DFT results

compound & case & theory & remark & charge-state +1 formation energy measured from the as-built neutral site [eV] & charge-state 0 formation energy measured from the as-built neutral site [eV] \\
\hline
a regular O atom (as a self-trapping site) near the interface of amorphous Al2O3 on amorphous InGa3Zn2O8 & 3.8 Å into the amorphous Al2O3 from interface 2, at a site bonded to 2 Al, Fermi level at the VBM of amorphous InGa3Zn2O8 & hybrid DFT (HSE06) & one site in one model; not checked against measurements & -0.95 & 0.00 \\